Computed values

formula & method & interfacial energy γ [J/m²] \\
\hline
PtZn/SiGe (110) contact & r2SCAN & 0.35 \\
K on InGaAs2(110) & r2SCAN & -0.45 \\